Ni2 P2 Sc1 (space group #62), H at an interstitial site (H(i)) by r²SCAN => binding energy of one added H atom -0.62 eV, volume that one added H atom takes up 1.4 Å³, change of the cell's net moment with one H atom added 0.00 μB
Al1 Ga1 Mg1 O4 (space group #74), H at an interstitial site (H(i)) by r²SCAN => binding energy of one added H atom -3.01 eV, volume that one added H atom takes up 3.1 Å³, change of the cell's net moment with one H atom added 1 μB
C14 MgCo2 (space group #194), H at an interstitial site (H(i)) by r²SCAN => binding energy of one added H atom 0.01 eV, volume that one added H atom takes up 5.2 Å³, change of the cell's net moment with one H atom added -0.25 μB, net moment lost on adding one H atom 0.25 μB
LaGd5Al6O18 (space group P21/m), interstitial H by r²SCAN (remark: may include the filling of a band) => binding energy of one added H atom -3.56 eV
Al11 Ti4 Zn1 (space group #99), H at an interstitial site (H(i)) by r²SCAN => binding energy of one added H atom -0.25 eV, volume that one added H atom takes up 1.9 Å³, change of the cell's net moment with one H atom added 0.00 μB
Be3 Mg1 Te4 (space group #121), H at an interstitial site (H(i)) by r²SCAN (remark: may include the filling of a band) => binding energy of one added H atom -1.84 eV
half-Heusler NbCoSn, H at an interstitial site (H(i)) by r²SCAN (remark: in a cell of 12 atoms, may include the filling of a band) => binding energy of one added H atom -1.03 eV
D023-ZrGa3, H at an interstitial site (H(i)) by r²SCAN => binding energy of one added H atom -0.70 eV, volume that one added H atom takes up 3.4 Å³, change of the cell's net moment with one H atom added 0.00 μB